Computed values

compound	system	theory	remark	result
reaction Al(CH3CH(CH2)CH3)2(hfac)* → Al(CH3CH(CH2)CH3)2* + hfac* on Al-terminated θ-CuAl2(001)	hfac: hexafluoroacetylacetonate	r2SCAN+rVV10//rev-vdW-DF2	the same calculation in rev-vdW-DF2 missed its lab check; DFT didn't follow the whole path	intrinsic activation energy of the surface step, from the adsorbed reactant 0.94 eV; apparent activation energy relative to the gas-phase reactant -1.82 eV
reaction Mo((CH3)3CNH)((CH3)3CN)(NH2)* → Mo((CH3)3CN)(NH2)* + (CH3)3CNH* on Mo/N-terminated β-Mo2N(001)	-	RPBE//rev-vdW-DF2	the program warned about an electronic state	intrinsic activation energy of the surface step, from the adsorbed reactant 0.51 eV
the reaction Co(NO)* → Co* + NO* on Co/Si-terminated CoSi(100) precovered with 15.4 Si per nm²	1.17 nm² cell	r2SCAN+rVV10//rev-vdW-DF2	the same calculation in rev-vdW-DF2 missed its lab check on clean surfaces' barriers; the surface itself rearranges; the energy of spin polarization is rev-vdW-DF2's; the program warned about an electronic state; the layer rearranges into a higher form than its reference, and a lower one may exist; the slab's lower magnetic state isn't used	intrinsic activation energy of the surface step, from the adsorbed reactant 0.89 eV; difference in gas-referenced transition-state energy between the covered and clean surfaces (covered − clean) -1.20 eV
reaction CO* → C* + O* on Si-terminated CoSi2(111) precovered with 16.1 Si per nm²	1.12 nm² cell	RPBE//rev-vdW-DF2	the reactant is unbound in this method, so this means little	intrinsic activation energy of the surface step, from the adsorbed reactant 1.87 eV
NH2* → NH* + H* step on an Ir(111) surface pre-dosed with 7.8 NH per nm²	1.03 nm² cell	r2SCAN+rVV10//rev-vdW-DF2	the same calculation in rev-vdW-DF2 missed its lab check on clean surfaces' barriers; the barrier may be far too high, as the path may not begin at the reactant's lowest pose; the layer rearranges into a higher form than its reference, and a lower one may exist; the barrier may be too low, as DFT didn't follow the whole path	intrinsic activation energy of the surface step, from the adsorbed reactant 1.73 eV; reverse reaction barrier with respect to separately adsorbed products 1.57 eV; difference in gas-referenced transition-state energy between the covered and clean surfaces (covered − clean) 1.39 eV
HN(CH3)2* → N(CH3)2* + H* on the Si-terminated C54-TiSi2(111) surface	-	rev-vdW-DF2	this method missed its lab check	intrinsic activation energy of the surface step, from the adsorbed reactant 0.91 eV; apparent activation energy relative to the gas-phase reactant -0.07 eV
CH* → C* + H* on Cu(111)	-	rev-vdW-DF2	this method missed its lab check	intrinsic activation energy of the surface step, from the adsorbed reactant 1.87 eV
SiFN(CH3)2* → SiN(CH3)2* + F* step on ruthenium/silicon-terminated CsCl-type RuSi(110)	-	optB88-vdW//rev-vdW-DF2	the same calculation in rev-vdW-DF2 missed its lab check	intrinsic activation energy of the surface step, from the adsorbed reactant 0.86 eV